Computed values

## GeSi2N4 (P2_1/m)
rev-vdW-DF2 results
calculated minimum direct band gap: 3.779 eV

## cubic boron monoarsenide(110) surface, film 16.9 angstroms in thickness
HSE06@PBE results
calculated minimum direct band gap: 2.284 eV
experimental value: bulk BAs (F-43m): smallest direct gap = 4.12 eV (298 K, ellipsometry)